DFT results

When monoclinic cesium lanthanum sulfate (CsLa(SO$_4$)$_2$) (space group #14) is calculated with r2SCAN, the second-order elastic constant C$_{44}$ is 29.4 GPa, the second-order elastic constant C$_{55}$ is 17.3 GPa, the second-order elastic constant C$_{66}$ is 13.9 GPa, the second-order elastic constant C$_{15}$ is -7.9 GPa, the second-order elastic constant C$_{25}$ is -0.7 GPa and the second-order elastic constant C$_{35}$ is -9.2 GPa.